DFT results

When a stack of amorphous Al2O3 on bixbyite In2O3(001) (interface 1) is calculated with HISS (remark: one small model of the interface; the same calculation in HSE06 missed its lab check), the valence band offset (VBM of bixbyite In2O3 less that of amorphous Al2O3) is 0.26 eV and the conduction band offset (CBM of amorphous Al2O3 less that of bixbyite In2O3) is 2.70 eV.
We ran rev-vdW-DF2 with spin-orbit coupling on the ML PtSe2/ML Ga2Se3 vdW heterostructure (Ga2Se3 in the polar α-In2Se3 phase) (1x1 on 1x1, misfit strain in the polar layer, its P away from PtSe2, 6-coordinate side at the interface) (remark: not checked against measurements) and found that its energy of the PtSe2 valence-band top with respect to the polar layer's valence-band top is 0.474 eV, its valence band maximum of PtSe2 relative to the vacuum level below the polar layer is -4.370 eV, its CBM of PtSe2 relative to the CBM of the polar layer is 0.549 eV and its conduction-band minimum (CBM) energy of PtSe2, with the vacuum level below the polar layer set to zero is -3.333 eV.
We ran r2SCAN meta-GGA on a stack of HfO2 on GaAs(110) (interface 2, the lower (110) face of GaAs against HfO2) (remark: one small model of the interface; the same calculation in HSE06 missed its lab check) and found that its valence band discontinuity, E_v(GaAs) − E_v(amorphous HfO2) is 2.56 eV and its conduction band edge offset between GaAs and amorphous HfO2 (positive when the GaAs edge is lower) is 1.03 eV.
We ran HISS on a stack of amorphous La2O3 on amorphous HfO2 (interface 1) (remark: one small model of the interface; the same calculation in HSE06 missed its lab check) and found that its height of the valence band edge of amorphous La2O3 above that of amorphous HfO2 is 0.84 eV and its conduction-band discontinuity ΔE_c, amorphous HfO2 minus amorphous La2O3 is 0.16 eV.
We ran TASK on a stack of nitrided SiO2 on 4H-SiC(11-20) (interface-2) (remark: one small model of the interface; the same calculation in HSE06 missed its lab check) and found that its valence band offset (VBM of 4H-SiC less that of amorphous SiO2) is 2.42 eV and its conduction band offset (CBM of amorphous SiO2 less that of 4H-SiC) is 3.12 eV.
We ran rev-vdW-DF2 with spin-orbit coupling on the ML MoS2/ML Ga2S3 vdW heterostructure (Ga2S3 in the polar α-In2Se3 phase) (2×2 MoS2 on the tetrahedral side of a √3×√3 polar layer strained to match, 30° twist, P toward MoS2) (remark: not checked against measurements) and found that its energy of the MoS2 valence-band top with respect to the polar layer's valence-band top is -0.357 eV, its valence band maximum of MoS2 relative to the vacuum level below the polar layer is -7.374 eV, its CBM of MoS2 relative to the CBM of the polar layer is -0.317 eV and its conduction-band minimum (CBM) energy of MoS2, with the vacuum level below the polar layer set to zero is -5.694 eV.
When a stack of amorphous HfO2 on monolayer WSe2 (interface 2) is calculated with TASK (remark: one small model of the interface; the same calculation in HSE06 missed its lab check), the valence band offset (VBM of monolayer WSe2 less that of amorphous HfO2) is 1.83 eV and the conduction band offset (CBM of amorphous HfO2 less that of monolayer WSe2) is 2.00 eV.
We ran HISS on a stack of pseudomorphic Si on Si0.75Ge0.25(001) (interface 1) (remark: the same calculation in HSE06 missed its lab check) and found that its valence band offset (VBM of Si0.75Ge0.25 less that of Si) is 0.18 eV.
We ran r2SCAN meta-GGA on a stack of amorphous SiO2 on β-Ga2O3(010) (interface-2) (remark: one small model of the interface; the same calculation in HSE06 missed its lab check) and found that its valence band offset (VBM of β-Ga2O3 less that of amorphous SiO2) is -0.24 eV and its conduction band offset (CBM of amorphous SiO2 less that of β-Ga2O3) is 3.58 eV.
When a stack of La-doped HfO2/SiO2 on Si(001) (interface 1, the upper (001) face of Si against SiO2) is calculated with HISS (remark: one small model of the interface; the same calculation in HSE06 missed its lab check), the hole barrier from Si into amorphous SiO2 (VBM of Si minus VBM of amorphous SiO2) is 4.43 eV and the conduction band offset, E_C(a-SiO2) − E_C(Si) is 2.71 eV.
We ran HISS on a stack of orthorhombic HfO2(100) on amorphous Al2O3 (interface 1) (remark: one small model of the interface; the same calculation in HSE06 missed its lab check) and found that its valence band offset (VBM of orthorhombic HfO2 less that of amorphous Al2O3) is -0.34 eV and its conduction band offset (CBM of amorphous Al2O3 less that of orthorhombic HfO2) is -0.07 eV.
When a stack of amorphous Al2O3 on ZnO(11-20) (interface-1) is calculated with r2SCAN meta-GGA (remark: one small model of the interface; the same calculation in HSE06 missed its lab check), the valence band discontinuity, E_v(ZnO) − E_v(amorphous Al2O3) is -0.16 eV and the conduction band edge offset between ZnO and amorphous Al2O3 (positive when the ZnO edge is lower) is 3.30 eV.